transition-state theory on r2SCAN+rVV10 (no better than guessing on published processes) gives the initial uptake of HfCl4 after the inhibitor iodoethane (100 Pa; a full layer wherever it stays) on bare Ru(0001) as against amorphous HfO<sub>2</sub> with 6.7 × 10¹⁴ OH/cm² (precursor partial pressure 10 Pa) (remark: this method missed its lab check on sticking probabilities; first steps on ideal surfaces, not a film's selectivity; one patch of a glass that a learned potential made; this approach missed its lab check on selectivity; uptake on HfO2 may be too high; uptake on Ru(0001) may be too high) an orders of magnitude by which uptake on Ru(0001) is faster than on HfO<sub>2</sub> at 150 °C of -10.1.